Computed values

We ran GGA-PBEsol on rhombohedral Ba₃Pd₂ (R3m) and found that its ωln is 4.8 meV and its λ × mean-squared phonon energy is 7 meV².
We ran GGA-PBEsol on trigonal C₁₆Cs₄Hg (P3̄m1) (wavelength: 633, thickness: 10) and found that its polarization-dependent reflectance difference (633 nm) is 34 points and its redness minus yellowness (a* − b*) is 2.
We ran HSE06 on monoclinic O₄PSb (Cm) and found that its static k value is 12.9.
We ran GGA-PBEsol on IrGaGe (F-43m) and found that its net spin moment is 0.00 μ_B/atom.
When Ba4CdPb6 (P-6m2) is calculated with r²SCAN+rVV10, the net spin moment is 0.00 μ_B/atom.
When tetragonal Ge₂W (I4/mmm) is calculated with r²SCAN, the mass density is 12.10 g/cc, the decomposition energy ΔEd (compound minus competing phases) is 127 meV per atom, the cohesive energy Ec is 5.12 eV per atom and the electronic density of states at the Fermi level N(EF) is 0.19 per eV per atom. Measurements on it find a density of 12.1 g/cm³ (MoSi2 type, X-ray density, Ge-rich limit of homogeneity range, X-ray powder diffraction).
When ThNI (P4/nmm) is calculated with HSE06, the theoretical minimum direct band gap is 3.68 eV and the theoretical SOC-corrected band gap is 3.39 eV.
When hexagonal KNSn (P6₃mc) is calculated with the Wannier-Mott model (on r²SCAN's masses and permittivity), the a_exc (Wannier-Mott) is 19.8 Å and the Wannier-Mott exciton binding energy is 0.055 eV.